LDA run on RhPdZnAl (P4mm, No. 99) (remark: doubtful: it includes the strain energy of another functional's geometry) finished: formation energy = -0.79 eV per atom
PBEsol run on cubic Laves phase YbCo2, manganese on the cobalt site (Mn_Co), 1 in 16 finished: spin polarisation near the Fermi level = -55.41 %